DFT results

| Crystal | System | Functional | Remark | Transition-state ν_imag (lower bound) [cm^-1] |
|---|---|---|---|---|
| α-cristobalite SiO₂(101) surface with 4.9 single silanol groups/nm² | reaction O-Si(NMe2)3* + NH3 → O-Si(NH2)(NMe2)2* + HNMe2 (co-reactant's ligand exchange; following O-H* + Si(NMe2)4 → O-Si(NMe2)3* + HNMe2; the grafted Si is bonded to one O of the surface), 1.63 nm² cell | r²SCAN+rVV10 | - | 215 |
| bare monoclinic HfO2(-111) | reaction TaCl5 → TaCl4* + Cl* (dissociative adsorption), 1.31 nm² cell | r²SCAN+rVV10 | so low a frequency is only rough | 79 |
| hydroxylated α-Al2O3(0001), with 15.3 bridging OH per nm² | reaction O-H* + As(NMe2)3 → O-As(NMe2)2* + HNMe2 (first ligand exchange), 1.37 nm² cell | r²SCAN+rVV10 | so low a frequency is only rough | 38 |